At the r2SCAN meta-GGA level, Cu2V2O7 (Fdd2) shows a shear modulus of 30 GPa and a Young's modulus of 81 GPa.
At the r²SCAN+rVV10 level, orthorhombic EuI3Tl (Cmcm, no. 63) shows a shear modulus of 6 GPa and a Young's modulus of 16 GPa.
According to r2SCAN meta-GGA, monoclinic chromium monogermanide (CrGe) (C2/m, no. 12) has a shear modulus of 80.6 GPa and a Young's modulus of 180 GPa.
According to DFT (PBE), tetragonal zirconium silicon sulfide (ZrSiS) (P4/nmm, no. 129) has a shear modulus of 88 GPa and a Young's modulus of 214 GPa.
At the DFT (PBE) level, hexagonal AsBTa2 (P63/mmc, no. 194) shows a shear modulus of 132.8 GPa and a Young's modulus of 327 GPa.
According to r2SCAN meta-GGA, jervisite (NaO6ScSi2) has a shear modulus of 64 GPa and a Young's modulus of 162 GPa.
According to r2SCAN meta-GGA, LaIrP (I41md) has a shear modulus of 46 GPa and a Young's modulus of 123 GPa.
At the r²SCAN+rVV10 level, monoclinic NaNbO8V2 (P21/m, no. 11) shows a shear modulus of 34 GPa and a Young's modulus of 86 GPa.
At the r2SCAN meta-GGA level, hexagonal CuSnTi (P63/mmc, no. 194) shows a shear modulus of 60 GPa and a Young's modulus of 155 GPa.
At the r2SCAN meta-GGA level, orthorhombic AlB2V2 (Cmmm, no. 65) (spin polarisation off) shows a shear modulus of 129 GPa and a Young's modulus of 319 GPa.
According to r2SCAN meta-GGA, rhombohedral Ca2Cl3NNa2 (R-3m, no. 166) has a shear modulus of 29.7 GPa and a Young's modulus of 73 GPa.
At the r2SCAN meta-GGA level, orthorhombic CoSiZr (Pnma, no. 62) shows a shear modulus of 96 GPa and a Young's modulus of 241 GPa.